MgLa2Pt3Sn4 in C222
functional: BEEF-vdW
density of states within about 0.4 eV of the Fermi level: 0.428 states/eV per atom

Zr4TiC5 in I4/mmm, (001) surface, 11.5 Å film
functional: LDA
work function: 4.55 eV